orthorhombic Nb2VTiO8 in Immm | SevenNet-0 (machine-learned potential) | isotropic aggregate V_S: 3.430 km s⁻¹ | elastic Debye temperature θ_D: 505.4 K
monoclinic NbTaO5 in Pm, molybdenum atom occupying a niobium lattice site (Mo_{Nb}), substituted fraction x = 1/4 | DFT-PBE (remark: doubtful: the moment doesn't fit the electron count, so bands are partly filled on this k-mesh) | M_tot per cell: 0.778 μ_B | max. atomic spin moment m_s: 0.602 μ_B
cubic Cd3ZnO4 in P-43m, aluminum atom occupying a zinc lattice site (Al_{Zn}), substituted fraction x = 1/4 | r2SCAN+D4 (remark: doubtful: it includes the strain energy of another functional's geometry) | energy of substitution: -4.36 eV
Ta2Nb4C3 in Cm, Sn substituting for Ta (site 2 of 2), 1 in 6 | DFT-PBE (remark: doubtful: it includes the strain energy of another functional's geometry) | energy of substitution: 3.02 eV
3R-CuYO2, zinc atom occupying a copper lattice site (Zn_{Cu}), substituted fraction x = 1/7 | DFT-PBEsol | M_tot per cell: 0.912 μ_B | max. atomic spin moment m_s: 0.091 μ_B
ZrTi4N5 in Immm, O substituting for N (site 1 of 3), 20% O | DFT-PBE | N(E) within ~0.4 eV of E_F: 0.495 states/eV per atom
monoclinic SnGe5C6 in Cm | DFT-r2SCAN | theoretical energy band gap: 1.66 eV
TaNbAl6 in C2/m, Ge substituting for Al (next to 8 Al, 2 Nb and 2 Ta), 8.33% Ge | DFT-PBE | N(E) within ~0.4 eV of E_F: 0.270 states/eV per atom